Calculated properties

Calculations on trichloro(cyclopentadienyl)hafnium adsorbed on a full inhibitor layer of butanethiol (bound by BuSH → C4H9S* + ½ H2; 6.1 per nm²) on clean Cu(111) surface (1.48 nm² cell) with r²SCAN+rVV10 (remark: not checked against measurements) yield a molecular adsorption energy (negative if bound) of -0.36 eV.
With PBEsol on r²SCAN geometries, we obtain for Ag on W's site in WSi2 (I4/mmm) (rich limits set by the pure elements or spontaneous vacancies, ignoring other compounds) (remark: not checked against measurements; may not be converged with the cell's size) a solution energy (W-rich, Ag from bulk Ag) of 3.78 eV and a solution energy (Si-rich, Ag from bulk Ag) of 2.44 eV.
Calculations on a Sb-for-Si substitution in quartz (SiO₂) (P3₂21) (charge -1, atom: Sb with 4 O at 1.98 to 2.09 Å, part of the defect) with PBEsol ΔSCF on r²SCAN geometries (remark: such values missed their lab check, which had only other elements; less sure, as charge may have moved towards the hole) yield a core-level Sb 3d binding-energy shift (relative to Sb on Si's site at charge +1) of -4.54 eV.
With a mean-field microkinetic model on r²SCAN+rVV10//rev-vdW-DF2 (worse than guessing on published processes), we obtain for thermal ALD of Ru on Ru(0001) from Ru(C6H6)(tmm), then H2O (doses: 10 Pa for 2 s then 100 Pa for 10 s, with 5 s purges, tmm: trimethylenemethane) (remark: this model missed its lab check; the model has no sink for the precursor's carbon, so any that stays limits growth; no sign that the precursor is stable) a highest temperature of the ALD window (scanned from 50 to 400 °C) of 400 °C.
Calculations on the gas-phase reaction [GeBr2]2 → 2 GeBr2 with ωB97M-V//PBE0-D3(BJ) (remark: not checked against measurements) yield a dissociation enthalpy at 298 K of 77.5 kJ/mol, a Gibbs energy of reaction at 298 K and 1 bar of 26 kJ/mol, a Gibbs energy of reaction at 500 K and 1 bar of -11 kJ/mol and a Gibbs energy of reaction at 700 K and 1 bar of -49 kJ/mol.
With DD-RSH-CAM, we obtain for a Rh-for-Al substitution in alpha-Al₂O₃ a zero phonon line (hole capture at charge -1) of 6.33 eV, a relaxation energy (hole capture at charge -1) of 1.64 eV, a mean phonon energy (hole capture at charge -1) of 81 meV, a lower bound on the Huang Rhys factor (hole capture at charge -1) of 20.3, a classical barrier to nonradiative capture (hole capture at charge -1) of 3.36 eV and an emission peak if radiative (hole capture at charge -1) of 4.70 eV.
Calculations on ordinary In–O bond in the vicinity of the interface of amorphous HfO₂ on amorphous In₃GaZn₂O₈ (2.3 Å into the amorphous In3GaZn2O8 from interface 1, total charge 0, reaction: among the atoms of In-O + HF, a step that breaks O-H and forms O-H) with RPBE + transition-state theory with a kT/h prefactor (remark: one path at one site in one model; a more direct path may be much lower; not checked against measurements) yield a log10 of the zero-point-corrected forward rate per second (at 125 °C) of -4.6, a log10 of the zero-point-corrected forward rate per second (at 400 °C) of 2.8, a log10 of the zero-point-corrected reverse rate per second (at 125 °C) of -0.1 and a log10 of the zero-point-corrected reverse rate per second (at 400 °C) of 5.4.
With r²SCAN+rVV10, we obtain for h-BN-like AlN with 8.33% B substitution on the cation sublattice, layers constrained to be planar (clamped to the wurtzite phase's (0001) plane at +2% biaxial strain, one quasi-random Al44B4N48 cell) an effective coordination number of Al of 3.8, a mean bond length of Al of 1.865 Å, an effective coordination number of B of 3.0, a mean bond length of B of 1.516 Å, an effective coordination number of N of 3.2 and a mean bond length of N of 1.788 Å.
Calculations on a Si atom (bonded to 2 C and 2 N, and to N of the surface) of intact adsorbed SiMe2(NMe2)2 on clean (100) facet of the cubic polymorph of TaN (distorted structure) (coverage 0.65 per nm²) with r²SCAN ΔSCF on r²SCAN+rVV10 geometries (remark: not checked against measurements; the thin slab distorts; the surface is metastable, as it has a lower form; partly dissociated, with a bond stretched by over 18%; the slab is probably too thin, so it may be 0.4 eV off) yield a core-level Si 2p3/2 binding-energy shift (relative to Si bonded to 2 N and 2 C in gaseous SiMe2(NMe2)2, after adding the adsorbate-free surface's work function) of -0.83 eV, an initial-state part of the Si 2p3/2 shift (relative to Si bonded to 2 N and 2 C in gaseous SiMe2(NMe2)2, after adding the adsorbate-free surface's work function) of 1.50 eV and a final-state (screening) part of the Si 2p3/2 shift (relative to Si bonded to 2 N and 2 C in gaseous SiMe2(NMe2)2, after adding the adsorbate-free surface's work function) of -2.33 eV.
With r²SCAN ΔSCF on r²SCAN+rVV10 geometries, we obtain for a Si atom (bonded to 4 H) of intact adsorbed SiH4 on p(2×1)-O/Mo(110) (0.5 ML, threefold hollow) (coverage 0.89 per nm²) (remark: its lab check passed, but had no case like this; at best metastable, as a reacted form is lower) a core-level Si 2p3/2 binding energy (from the Fermi level, calibrated to one measured line) of 100.44 eV.
With DFT (r2SCAN), we obtain for a Zn atom (bonded to 4 O; 2.40 Å from the defect) at an O vacancy (charge +2; the missing O was bonded to 1 In, 1 Ga and 1 Zn; nearest metals In at 2.3 Å, Zn at 2.4 Å, Ga at 2.8 Å, In at 3.1 Å and Ga at 3.4 Å) in amorphous InGaZnO4 of low density (5.24 g/cm³) (remark: not checked against measurements; a learned potential made the glass; without the cell's charged background, about 0.2 eV higher per unit of positive charge; with the core hole its sign may differ) an initial-state Zn 1s binding-energy shift (relative to its element's mean in the defect-free film) of 0.81 eV and an initial-state Zn 1s binding-energy shift (relative to the same atom without the defect) of 1.04 eV.
With r²SCAN+rVV10//rev-vdW-DF2, we obtain for the reaction N2* → 2 N* on Al-terminated γ-TiAl(110) (remark: the same calculation in rev-vdW-DF2 missed its lab check; the slab's lower magnetic state isn't used) an activation barrier from the adsorbed reactant of 0.38 eV and an energy of the transition state relative to the gas-phase reactant of -0.86 eV.
With DFT (r2SCAN), we obtain for tetragonal (P42/nmc) HfO2 with B on 6.25% of the cation sites and compensating vacancies on 1.56% of the O sites (stress-free, one quasi-random Hf30B2O63 cell) (remark: the same calculation in r2SCAN+rVV10 missed its lab check; the tetragonal cell is distorted, and is tetragonal only on average) a mean static permittivity (at fixed strain) of 27.6, a lowest principal static permittivity (at fixed strain) of 20.1, a middle principal static permittivity (at fixed strain) of 28.9 and a highest principal static permittivity (at fixed strain) of 33.9.
With BEEF-vdW on rescaled rev-vdW-DF2 geometries, we obtain for C absorbed interstitially just under the Si-terminated IrSi(011) surface (axes b < a < c, 1.3 C atoms/nm², most stable site up to 2.15 Å deep) (remark: the same calculation in rev-vdW-DF2 missed its lab check on pure metals; a whole plane shifted sideways, so it may depend on the slab's size) an absorption energy (C taken from gaseous CH4 minus 2 H2, negative if exothermic) of 3.64 eV and an energy relative to C on the surface of 0.83 eV.
With PBEsol on r²SCAN geometries, we obtain for amorphous Ni₆₀Nb₄₀ with one Ni atom replaced by Rh (mean over sites) (remark: the same calculation in r2SCAN missed its lab check; a learned potential made the glass; only 2 sites gave a value; sites were chosen for an easy hop of the host's atom) an activation energy of the vacancy hop relative to Ni's own (barrier difference less binding) of -0.13 eV.
With PBEsol ΔSCF on HSE06 geometries, we obtain for an Al atom (bonded to 3 O at 1.71 to 2.20 Å and 1 N at 1.90 Å; 2.5 Å from the defect's centre; 1.0 Å into the amorphous Al2O3 from the interface at the N face (000-1) of Al0.25Ga0.75N) at an O vacancy (charge +2; 1.1 Å into the amorphous Al2O3 from the interface at the N face (000-1) of Al0.25Ga0.75N) in a stack of (0001) Al₀.₂₅Ga₀.₇₅N capped with Al₂O₃ (remark: atoms' shifts narrowly missed their lab check; one small model of the interface; the glass has partly ordered; includes a wider rearrangement of the stack; the frozen core made Al's shifts 12% off in test molecules; includes this model's interface dipole; not converged with the cell's size) a core-level Al 2p binding-energy shift (relative to the mean line inside the Al0.25Ga0.75N without the defect) of 2.34 eV and an initial-state part of the Al 2p shift (relative to the mean line inside the Al0.25Ga0.75N without the defect) of 2.10 eV.
Calculations on the aqueous cleavage of the Si-O bond of Si(OH)3-OAl(OH)2(H2O) (a cluster model of a silicate of Al) by F⁻ (3 further explicit waters, etchant at 1 mol/L, an alternative to the lowest path found, associative path) with ωB97M-V/SMD//B3LYP-D4 (remark: this method missed its lab check; the metal has fewer neighbors than in many solids, so may react far more easily than its film; the metal may hold too few waters; forms with a further bridge, which can be much lower, were left out) yield a Gibbs energy barrier at 25 °C (largest rise from the reactants or any minimum reached first) of 70.5 kJ/mol.
Calculations on an isolated neutral Cl–Rb atom pair (lowest electronic state found, relative to the separate atoms) with scalar-relativistic LDA (remark: not checked against measurements) yield an interaction energy (0.2 Å apart) of 11491.1 eV, an interaction energy (0.25 Å apart) of 7032.1 eV, an interaction energy (0.3 Å apart) of 4580.5 eV, an interaction energy (0.35 Å apart) of 3159.1 eV, an interaction energy (0.4 Å apart) of 2280.4 eV and an interaction energy (0.45 Å apart) of 1666.9 eV.
Calculations on a slab model of the orthorhombic Pca21 ZrO₂ (111) surface (free-standing, 3 cation layers) (polar axis c, with 1 × (F⁻ added on the positive face and O replaced by F on the negative face) per 46 Å² cell) with one-shot HSE06 on r²SCAN+rVV10 orbitals and geometries (remark: not checked against measurements) yield a surface energy (mean of both faces, relative to the crystal and free HF and H2O at 0 K) of 0.7 J/m2, an energy relative to the bulk monoclinic (P21/c) phase and free HF and H2O at 0 K of 409.4 meV per cation, an energy of the crystal that it was cut from relative to the bulk monoclinic (P21/c) phase of 62.4 meV per cation, an energy change from the bare film (per pair of charges put on the faces, taking up HF and giving off H2O, negative if favorable) of -2.648 eV and a change in ionisation energy from the bare film (from the bulk band edge, mean of both faces) of 0.12 eV.
Calculations on a substitutional As dopant adjacent to a substitutional Zn dopant in Si (charge +1, spin 1, about C3v symmetry, nucleus: Si with 4 Si at 2.36 to 2.37 Å, 5.94 Å from the atom with the most spin, mean of 6 alike) with hybrid DFT (HSE06) (remark: the ground state is unsure; probably depends on the cell's size; the isotropic part lacks core polarization) yield a principal ²⁹Si hyperfine value (smallest in size) of -1.44 MHz, a principal ²⁹Si hyperfine value (middle in size) of -1.62 MHz and a principal ²⁹Si hyperfine value (largest in size) of -8.69 MHz.
With DFT (LDA), we obtain for rs-AlN with 25 cation% Ca and 25 cation% Hf (stress-free, one quasi-random Al24Ca12Hf12N48 cell) (remark: not checked against measurements) a lattice constant a of 4.390 Å.
Calculations on Nb4B3C2 (Cmcm) (r2SCAN structure, axes c < a < b) with DFT (r2SCAN) yield a product ρλ of resistivity and mean free path (constant mean free path, along a) of 16.3 ×10⁻¹⁶ Ω m², a product ρλ of resistivity and mean free path (constant mean free path, along b) of 60.8 ×10⁻¹⁶ Ω m², a product ρλ of resistivity and mean free path (constant mean free path, along c) of 15.6 ×10⁻¹⁶ Ω m² and a product ρλ of resistivity and mean free path (constant mean free path, from the conductivity's mean over directions) of 21.1 ×10⁻¹⁶ Ω m².
With HSE06 + Boltzmann transport with a constant relaxation time, we obtain for NbGe2 (P6222) (r2SCAN structure) (remark: the same calculation in r2SCAN missed its lab check on Hall coefficients for a constant mean free path) an ordinary weak-field Hall coefficient at 295 K (negative if electron-like) (field along a) of 1.33 ×10⁻¹⁰ m³/C, an ordinary weak-field Hall coefficient at 295 K (negative if electron-like) (field along c) of 1.33 ×10⁻¹⁰ m³/C and an ordinary weak-field Hall coefficient at 295 K (negative if electron-like) (averaged over directions) of 1.33 ×10⁻¹⁰ m³/C.
With rev-vdW-DF2, we obtain for the As_Si defect in the topmost plane of the Si-terminated (111) surface of NiSi₂ (remark: this method missed its lab check on pure metals) a substitution energy (As taken from gaseous AsH3 minus 3/2 H2, Si returned to solid Si) of -1.07 eV and a segregation energy (from the like site 4.6 Å deep, negative if this site is favored) of -1.06 eV.
Calculations on an MFM capacitor of o-phase (Pca21) Hf₀.₅Zr₀.₅O₂ (001) with its NbN(001) top and bottom electrodes shorted (8 cation planes thick, ordered alloy, rock-salt NbN strained to fit the film, abrupt single-domain model, polarization counted from cubic fluorite, planes counted from the interface that the polarization points away from) with r²SCAN+rVV10 (remark: not checked against measurements; the electrode is strained by up to 6.6%; the film became distorted at an interface) yield a mean cation Bader charge in cation plane 1 of 2.60 e, a mean cation Bader charge in cation plane 2 of 2.68 e, a mean cation Bader charge in cation plane 3 of 2.68 e, a mean cation Bader charge in cation plane 4 of 2.67 e, a mean cation Bader charge in cation plane 5 of 2.67 e and a mean cation Bader charge in cation plane 6 of 2.67 e.
With ωB97M-V//r²SCAN+rVV10, we obtain for gaseous AlF2I (remark: only r2SCAN+rVV10 has a lab check's verdict) a dimerisation energy (per dimer, negative if bound) of -2.00 eV.
Calculations on an isolated HfO₂(101) slab of 4 cation layers cleaved from the bulk polar orthorhombic Pmn21 phase (indexed on a 3.4 × 5.1 × 3.8 Å cell, bare, faces named by its polarization as cut) with r²SCAN+rVV10 (remark: not checked against measurements; the film left that phase as it relaxed, and what it became depends on the search) yield a mean bond length of O bound to 2 cations (at the polarization's negative face) of 2.02 Å, a mean Bader charge of O bound to 2 cations (at the polarization's negative face) of -1.27 e, a mean bond length of O bound to 3 cations (at the polarization's negative face) of 2.05 Å, a mean Bader charge of O bound to 3 cations (at the polarization's negative face) of -1.28 e, a mean bond length of O bound to 4 cations (at the polarization's negative face) of 2.23 Å and a mean Bader charge of O bound to 4 cations (at the polarization's negative face) of -1.36 e.
With rev-vdW-DF2, we obtain for the reaction CH3C(CH3)NC* → CH3C(CH2)NC* + H* on Ni/Si-terminated NiSi(111) precovered with 13.0 Si per nm² (1.16 nm² cell) a C-H distance in the transition state (breaking bond) of 1.59 Å, a magnitude of the transition state's imaginary frequency (rigid slab) of 985 cm-1, a net Bader charge on the adsorbate in the transition state of -2.41 e and a zero-point correction to the forward barrier of -0.16 eV.
Calculations on tricarbonyl(cycloheptatriene)molybdenum adsorbed on a full inhibitor layer of (dimethylamino)trimethylsilane (bound by SiMe3(NMe2) → SiC5H14N* + ½ H2; 2.0 per nm²) on clean W(110) surface (1.48 nm² cell) with optB88-vdW//r²SCAN+rVV10 (remark: not checked against measurements) yield a molecular adsorption energy (negative if bound) of -0.80 eV.
Calculations on the saddle point for the gas-phase MoO₂I₂ + HCl → MoO₂ClI + HI protonolysis reaction (singlet path) with ωB97X-D3(BJ) yield a magnitude of the imaginary frequency of 613 cm-1 and a total Hirshfeld charge on the first reactant's atoms of 0.08 e.
With r²SCAN+rVV10, we obtain for one He atom in borophosphosilicate glass (Si₂₈B₆P₄O₇₅, B:P:Si = 3:2:14) (at one cell's bottleneck, in a ring of 5 Si, 1 B, 1 P and 7 O atoms, centred 2.23 Å from the nearest atom of the undisturbed glass, closest contact He to B 2.41 Å, at the transition state) (remark: the glass is a bond-switching model) a harmonic wavenumber of the guest with the glass held still (highest mode) of 400 cm-1 and a harmonic wavenumber of the guest with the glass held still (2nd highest mode) of 200 cm-1.
With B3LYP-D4/C-PCM, we obtain for the first TS of the aqueous In(OH)₂(H₂O)-NH₂ + HBr reaction (In-N bond breaking, cluster model of InN) (3 further explicit waters, etchant at 1 mol/L, its parts already together, a path on which the metal first binds the new group; at this point: In-Br forms) a In-N distance (bond to the leaving group) of 2.222 Å, a magnitude of the imaginary frequency of 43 cm-1, a In-Br distance (forming bond) of 3.386 Å and an angle between the forming bond and the bond to the leaving group of 150 degrees.